Simulation summary

rhombohedral Mn$_{4}$OSe$_{3}$ [R3m]
functional: HSE
calculated least direct gap: 2.48 eV

Sr2AuSb [Fm-3m]
functional: r2SCAN+rVV10
density: 6.82 g/cm³
energy above competing phases: 16 meV/atom
cohesive energy: 3.68 eV/atom

cubic K$_{2}$Sn$_{2}$O$_{3}$
functional: GGA-PBE
net moment: 0.00 μB/atom

Ag3FeCl6 [R3], transition: Néel
functional: r2SCAN linear response
Curie-Weiss temperature by linear response: -111 K